DFT results

LaO₄Sr₃ in Pm3̄m / PBEsol / enthalpy of formation: -2.80 eV atom⁻¹
B₂TaTi in Pmc2₁ / r2SCAN / enthalpy of formation: -0.92 eV atom⁻¹
ZnBe31O32 in P-4m2 / r2SCAN / enthalpy of formation: -2.91 eV atom⁻¹
Co₄Cr₂O₉ in P3̄c1 / r2SCAN / enthalpy of formation: -1.68 eV atom⁻¹